Computed values

ordered W0.75Mo0.25SeTe0.5S0.5 (space group Pm, #6) was studied in r2SCAN+rVV10, where its calculated bandgap equals 0.73 eV.

The (010) surface plane of ZrO2 (zirconium oxide) (space group Pca21, #29) (15.2 Å slab) was studied in LDA, where its E_vac − E_VBM equals 7.17 eV.

Within PBE+D3, ordered Bi2Se1.5STe0.5 (space group Cm, #8) (remark: doubtful: the gap is so narrow that the bands may be inverted) is found to have an orientationally averaged effective hole mass (harmonic average) of 0.208 mₑ.

Within PBE, ordered Sc0.6Al0.2In0.2N (space group Cm, #8) is found to have an electron effective mass of 0.51 mₑ.

The (100) surface plane of pyrite palladium diselenide (12.6 Å slab) was studied in PBEsol, where its avg. NN distance r_NN equals 2.458 Å, its extent of the slab's atomic coordinates along the surface normal equals 10.83 Å and its minimum interatomic distance equals 2.400 Å.

Within PBE+D3(BJ), ordered WS0.5Se1.5 (space group P-6m2, #187) is found to have a lattice parameter a of 3.246 Å and a lattice constant c of 25.25 Å.

Within r2SCAN, GaAl5As4Sb2 (space group Cm, #8) is found to have an electron effective mass of 0.35 mₑ.

Within MS2, the (010) surface plane of β-NaFeO2-type zinc germanium dinitride (9.6 Å slab) is found to have an E_vac − E_VBM of 6.08 eV.